Q: What does rev-vdW-DF2 give for solid Zr2(acac)2(OiPr)6 (molecular crystal, space group P-1, 1 formula unit per primitive cell) (remark: this method missed its lab check on differences between like compounds; melting and decomposition are ignored; this method overstates metal-organics' vapor pressures, on average over tenfold; the volume may be wrong, to judge by measurements; this functional's sublimation energies depend on the pseudopotentials)?
A: The log10(p_vap/Pa) at 100 °C is -0.5.